Relaxed structures from a DFT study of the aqueous equilibrium [Cu(H2O)6]²⁺ + C5H8NO2⁻ ⇌ [Cu(C5H8NO2)(H2O)3]⁺ + 3 H2O; ligand, in any protonation state: L-prolinate

They can include metastable forms and fragments. Learned potentials proposed many of the starting structures.

A dissolved species (5 C, 1 Cu, 14 H, 1 N and 5 O atoms, charge +1, doublet), relaxed in B3LYP-D4 in a continuum of water:
26
pbc="F F F"
Cu 0.733 -0.946 -0.843
O -0.328 0.131 -2.061
C -1.436 0.602 -1.594
O -2.197 1.319 -2.253
C -1.813 0.212 -0.16
C -2.046 1.424 0.763
C -0.693 1.602 1.461
C -0.261 0.162 1.714
N -0.716 -0.577 0.49
H -2.713 -0.415 -0.241
H -2.376 2.308 0.202
H -2.824 1.177 1.501
H -0.76 2.181 2.392
H 0.022 2.109 0.792
H 0.82 0.035 1.861
H -0.783 -0.254 2.59
H -1.062 -1.501 0.755
O 1.806 -1.684 -2.421
O 1.693 -2.335 0.317
O 2.359 0.557 -0.297
H 1.829 -1.094 -3.193
H 2.734 -1.896 -2.223
H 1.23 -3.189 0.365
H 1.806 -2.054 1.241
H 2.977 0.684 -1.034
H 1.999 1.442 -0.124

A dissolved species (5 C, 1 Cu, 16 H, 1 N and 6 O atoms, charge +1, doublet), relaxed in B3LYP-D4 in a continuum of water:
29
pbc="F F F"
Cu -0.634 -0.155 1.071
O -1.763 0.853 -0.165
C -1.155 1.445 -1.134
O -1.738 2.127 -1.988
C 0.374 1.315 -1.188
C 0.897 0.786 -2.536
C 1.01 -0.723 -2.297
C 1.549 -0.793 -0.871
N 0.873 0.342 -0.162
H 0.77 2.316 -0.961
H 0.234 1.057 -3.368
H 1.891 1.214 -2.736
H 1.674 -1.227 -3.013
H 0.016 -1.197 -2.361
H 2.635 -0.619 -0.857
H 1.344 -1.742 -0.359
H 1.54 0.807 0.456
O -0.001 1.774 2.442
O -1.175 -2.325 0.204
O -2.248 -0.485 2.31
O 0.54 -1.206 2.397
H -2.897 0.238 2.28
H 0.895 -2.019 1.999
H -0.455 1.779 3.299
H -2.12 -2.476 0.355
H -1.069 -2.392 -0.758
H -2.003 -0.575 3.246
H -0.303 2.586 2.006
H 1.318 -0.704 2.692

A dissolved species (5 C, 1 Cu, 12 H, 1 N and 4 O atoms, charge +1, doublet), relaxed in B3LYP-D4 in a continuum of water:
23
pbc="F F F"
Cu 0.297 -0.47 1.494
O 1.993 -0.006 0.732
C 2.072 -0.033 -0.56
O 3.107 0.236 -1.175
C 0.81 -0.44 -1.326
C 0.315 0.651 -2.299
C -0.756 1.389 -1.49
C -1.455 0.251 -0.756
N -0.334 -0.679 -0.385
H 1.052 -1.375 -1.851
H 1.136 1.294 -2.641
H -0.137 0.173 -3.181
H -0.292 2.081 -0.768
H -1.453 1.962 -2.117
H -2.01 0.562 0.139
H -2.144 -0.286 -1.426
H -0.648 -1.651 -0.456
O -1.465 -0.906 2.354
O 1.062 -0.294 3.345
H 0.493 0.125 4.014
H -2.142 -1.336 1.804
H -1.409 -1.431 3.171
H 1.909 0.183 3.377

A dissolved species (5 C, 1 Cu, 14 H, 1 N and 5 O atoms, charge +1, doublet), relaxed in B3LYP-D4 in a continuum of water:
26
pbc="F F F"
Cu 1.189 -0.272 -0.827
O 1.98 0.095 0.913
C 1.287 0.836 1.711
O 1.647 1.121 2.859
C -0.038 1.374 1.181
C -1.265 0.926 2.003
C -2.387 0.9 0.961
C -1.683 0.323 -0.266
N -0.306 0.914 -0.222
H 0.036 2.472 1.18
H -1.457 1.606 2.843
H -1.099 -0.085 2.407
H -2.743 1.922 0.752
H -3.248 0.289 1.27
H -1.603 -0.77 -0.187
H -2.154 0.572 -1.226
H -0.275 1.726 -0.842
O 0.422 -2.361 -0.275
O 0.512 -0.36 -2.75
O 2.993 -0.96 -1.505
H 2.947 -1.719 -2.111
H 0.074 -2.858 -1.032
H -0.449 -0.461 -2.854
H 3.581 -1.237 -0.782
H 1.133 -2.918 0.079
H 0.906 -1.074 -3.28

A dissolved species with 12 outer waters (5 C, 1 Cu, 40 H, 1 N and 18 O atoms, charge +1, doublet), relaxed in B3LYP-D4 in a continuum of water:
65
pbc="F F F"
Cu -0.004 -0.234 -0.213
O -1.04 0.632 -1.671
C -0.349 1.192 -2.595
O -0.846 1.899 -3.49
C 1.167 0.998 -2.554
C 1.735 0.369 -3.84
C 1.731 -1.129 -3.517
C 2.173 -1.157 -2.056
N 1.56 0.07 -1.451
H 1.595 1.993 -2.363
H 1.144 0.636 -4.726
H 2.765 0.724 -3.994
H 2.403 -1.713 -4.162
H 0.714 -1.54 -3.624
H 3.268 -1.076 -1.979
H 1.856 -2.054 -1.512
H 2.25 0.534 -0.86
O 0.308 1.926 0.841
O -0.716 -2.518 -1.181
O -1.646 -0.564 0.907
O 1.134 -1.104 1.214
H -2.286 0.191 0.955
H 1.18 -2.082 1.089
H 0.193 1.741 1.81
H -1.706 -2.482 -1.241
H -0.411 -2.716 -2.078
H -1.456 -0.806 1.85
H -0.434 2.512 0.574
H 2.06 -0.756 1.278
O -3.428 1.468 1.011
H -3.891 1.633 1.846
H -2.924 2.293 0.799
O -0.073 -3.653 3.409
H 0.211 -3.753 2.471
H 0.741 -3.733 3.929
O -2.978 3.244 -2.409
H -2.25 2.773 -2.884
H -3.615 2.533 -2.219
O -1.185 -1.187 3.5
H -0.76 -2.085 3.523
H -1.988 -1.259 4.038
O 2.804 0.855 4.087
H 3.153 0.517 3.229
H 2.936 0.131 4.717
O 0.13 1.295 3.483
H -0.305 0.416 3.539
H 1.067 1.129 3.74
O -3.433 -2.348 -1.394
H -3.867 -2.67 -0.589
H -3.633 -1.378 -1.424
O 3.521 0.106 1.531
H 4.369 -0.268 1.25
H 3.426 0.978 1.062
O -3.762 0.384 -1.569
H -2.791 0.511 -1.694
H -3.904 0.715 -0.659
O 2.889 2.417 0.294
H 3.226 3.224 0.711
H 1.92 2.379 0.514
O -1.875 3.491 0.072
H -2.246 3.483 -0.851
H -1.946 4.406 0.382
O 0.687 -3.737 0.757
H 0.114 -3.43 0.005
H 1.32 -4.367 0.381

A dissolved species with 12 outer waters (5 C, 1 Cu, 38 H, 1 N and 17 O atoms, charge +1, doublet), relaxed in B3LYP-D4 in a continuum of water:
62
pbc="F F F"
Cu -0.542 -0.502 -0.327
O -1.306 0.829 -1.564
C -2.475 1.284 -1.273
O -3.041 2.176 -1.923
C -3.187 0.657 -0.075
C -3.602 1.686 1
C -2.493 1.57 2.051
C -2.208 0.073 2.062
N -2.305 -0.325 0.626
H -4.065 0.135 -0.487
H -3.714 2.695 0.581
H -4.568 1.389 1.434
H -2.796 1.942 3.04
H -1.597 2.126 1.734
H -1.226 -0.194 2.469
H -2.979 -0.467 2.635
H -2.71 -1.271 0.542
O 0.786 -1.074 -1.744
O 0.12 -1.99 0.843
O 0.781 0.997 0.795
H 1.335 -0.357 -2.152
H 1.429 -1.762 -1.435
H -0.425 -2.805 0.987
H 0.474 -1.684 1.709
H 1.696 0.968 0.42
H 0.521 1.943 0.69
O -3.427 -2.984 0.167
H -2.674 -3.558 0.433
H -4.168 -3.27 0.722
O 2.359 0.905 -2.747
H 1.739 1.678 -2.787
H 2.751 0.814 -3.628
O 0.851 -5.133 -0.721
H 1.363 -5.913 -0.46
H 1.5 -4.388 -0.733
O -1.754 3.636 -3.889
H -2.07 4.547 -3.79
H -2.249 3.117 -3.207
O 3.303 3.578 0.658
H 3.571 3.655 1.586
H 3.41 2.624 0.438
O -1.144 -4.357 0.923
H -0.437 -4.753 0.345
H -1.127 -4.856 1.754
O 1.46 -0.683 2.793
H 1.329 -0.507 3.736
H 1.173 0.124 2.301
O 0.426 2.754 -2.405
H -0.136 3.243 -3.045
H -0.176 2.026 -2.114
O 3.349 0.93 -0.171
H 3.571 0.048 0.201
H 3.166 0.82 -1.13
O 0.534 3.692 0.224
H 1.498 3.771 0.407
H 0.487 3.499 -0.74
O 3.559 -1.493 1.189
H 4.361 -1.769 1.657
H 2.899 -1.268 1.886
O 2.556 -2.956 -0.889
H 3.29 -3.098 -1.506
H 2.955 -2.514 -0.098
